Calculated properties

rev-vdW-DF2 gives ordered Sn0.5Ge0.5S0.5Te0.5 [No. 6] (remark: doubtful) an effective mass of electrons of 0.27 m₀.